DFT results

orthorhombic B4N2PAs (space group Pmm2) by DFT-HSE06 (remark: doubtful) -> hole mass (harmonic mean over directions) 0.284 m_e
monoclinic strontium tin sulfide (SrSnS2) (space group Pm) by DFT-r2SCAN (remark: doubtful: the gap is so narrow that the bands may be inverted) -> hole mass (harmonic mean over directions) 0.093 m_e
rhombohedral Cs2SnS2O8 (space group R-3m) by mBJ -> hole mass (harmonic mean over directions) 2.250 m_e
trigonal Al3As3Si3Se2S (space group P31m) by rev-vdW-DF2 -> hole mass (harmonic mean over directions) 0.333 m_e, shear modulus (Hill average) 21.12 GPa, Young's modulus (Hill average) 52.39 GPa, highest zone-centre vibration of the computed cell 493.0 cm⁻¹, energy of mixing from AlAsSiS and AlAsSiSe in the P3m1 structure -1.774 meV/atom, Poisson's ratio (Hill average) 0.241
Fr2CsRbPt2H4 (space group Amm2) by DFT-r2SCAN (remark: doubtful) -> hole mass (harmonic mean over directions) 1.183 m_e
Rb2YScS4 (space group P2/m) by DFT-PBEsol -> hole mass (harmonic mean over directions) 0.504 m_e, shear modulus (Hill average) 30.33 GPa, Young's modulus (Hill average) 75.44 GPa, highest zone-centre vibration of the computed cell 294.1 cm⁻¹, Poisson's ratio (Hill average) 0.244, longitudinal speed of sound in a polycrystal 4.986 km/s
AlBNAs (space group Amm2) by vdW-DF (remark: doubtful) -> hole mass (harmonic mean over directions) 0.378 m_e
trigonal rubidium cadmium indium bromide (RbCdInBr6) (space group P312) by DFT-PBEsol (remark: doubtful) -> hole mass (harmonic mean over directions) 3.707 m_e
cubic scandium palladium phosphide (ScPdP) (space group F-43m) by DFT-PBEsol -> hole mass (harmonic mean over directions) 0.242 m_e, shear modulus (Hill average) 43.54 GPa, Young's modulus (Hill average) 117.6 GPa, elastic constant C11 164.4 GPa, elastic constant C12 114.0 GPa
rhombohedral francium lutetium selenide (FrLuSe2) (space group R-3m) by LDA+SOC -> hole mass (harmonic mean over directions) 0.334 m_e
Mg3CdO4 (space group Cmmm) by r2SCAN+rVV10 (remark: doubtful) -> hole mass (harmonic mean over directions) 1.358 m_e
orthorhombic silver cadmium gallium oxide (AgCd2GaO4) (space group Pmn2_1) by DFT-r2SCAN (remark: doubtful) -> hole mass (harmonic mean over directions) 3.304 m_e
trigonal RaMgAsH (space group P3m1) by DFT-r2SCAN -> hole mass (harmonic mean over directions) 0.868 m_e
Cu2Al2TeSeS2 (space group P1) by DFT-r2SCAN -> hole mass (harmonic mean over directions) 0.490 m_e, highest zone-centre vibration of the computed cell 419.9 cm⁻¹, energy of mixing from Cu2Al2SeS3 and Cu2Al2Te3Se in the C2 structure 26.00 meV/atom
rhombohedral magnesium aluminum indium selenide (Mg2Al3InSe8) (space group R-3m) by DFT-HSE06 (remark: doubtful) -> hole mass (harmonic mean over directions) 1.133 m_e
monoclinic magnesium manganese iodide (Mg2MnI6) (space group C2/m) by DFT-HSE06 (remark: doubtful) -> hole mass (harmonic mean over directions) 0.759 m_e